ZrTiSi2O8 in I-4 | MACE-MPA-0+D3(BJ) (machine-learned potential) | ZrSiO4–TiSiO4 mixing energy (I41/a endmembers as reference) 18.50 meV/atom
ZrTi3Si4O16 in C2 | LAK (remark: doubtful: it includes the strain energy of another functional's geometry) | ZrSiO4–TiSiO4 mixing energy (I41/a endmembers as reference) 13.34 meV/atom